Computed values

Within r2SCAN+rVV10, a Cl atom (bonded to 3 Ir of the surface) of the adsorbed product of the step TaCl5 → TaCl4* + Cl* on clean Ir(111) surface (coverage 0.98 per nm²) (remark: the product may have lower forms) is found to have a shortest Cl–Ir bond length to the surface of 2.48 Å, a d$_{max}$(Cl–Ir) to the surface of 2.51 Å and a vertical offset Δz from the highest non-H atom of the pre-adsorption surface of 1.9 Å.